According to r2SCAN+rVV10, Te₈S (C2, No. 5) (temperature: 300) has a phonon thermal conductivity along the c axis at room temperature from r2SCAN Boltzmann transport calculations of 1.47 W/mK.